When CsBa7Ir12O38 (R3) is calculated with r2SCAN, the maximum atomic magnetic moment μ_max is 0.41 μB, the μ_0M_s is 0.00 T and the absolute value of the spin polarization at E_F is 25 %.